{"compound": "trigonal MgBe2P2 (magnesium beryllium phosphide)", "space_group": "P-3m1, No. 164", "method": "BSE on r2SCAN", "linear dichroism at the Be 1s absorption edge [Mb]": 2.15, "BSE core-exciton binding energy of the first Be K-edge peak [eV]": -0.9}
{"compound": "rhombohedral potassium beryllium fluoroborate", "space_group": "R32, No. 155", "method": "BSE on r2SCAN", "linear dichroism at the Be 1s absorption edge [Mb]": 7.21, "BSE core-exciton binding energy of the first Be K-edge peak [eV]": -0.9}